Simulation summary

At the r2SCAN+rVV10 level, PbHgS₂ (P2₁/m) shows a cell volume per atom of 25.3 Å^3/atom.
According to MACE-MPA-0 (machine-learned potential), Lu₃Ru₂Pt (P4/mmm) has a cell volume per atom of 18.8 Å^3/atom.